DFT results

LuSc3Ru6Ni2 (space group R3m) by PET-OMat-S (machine-learned potential) → isotropic shear modulus μ (Hill approximation) 53.30 GPa, Young's modulus E in the Hill approximation 145.1 GPa, elastic stiffness c11 256.5 GPa, elastic stiffness c12 179.9 GPa, elastic stiffness c13 108.3 GPa, elastic stiffness c33 269.7 GPa
matlockite-type CaFCl, +1.2% isotropic strain within the (001) plane by PET-OMAD-S (machine-learned potential) (remark: without LO-TO splitting) → ω_max(Γ) 326 cm⁻¹
Ti6TaAl5 (space group P2/m) by DFT-r2SCAN → electronic density of states near the Fermi level (within about 0.4 eV) 0.770 states/eV per atom
Hf3ScBi2As2 (space group P3m1) by DFT-PBEsol → mean atomic volume 22.1 Å3/atom
Cs2NaIrO6 (space group Fm-3m) by DFT-PBEsol (remark: without LO-TO splitting) → ω_max(Γ) 758 cm⁻¹
CdAsP (space group C2) by BEEF-vdW (remark: doubtful) → me* 0.27 m_e
Mg7Sn (space group P-6m2) by LAK (remark: doubtful) → electronic density of states near the Fermi level (within about 0.2 eV) 0.431 states/eV per atom
CsLiZrF6 (space group P312) by DFT-PBEsol → mean atomic volume 18.5 Å3/atom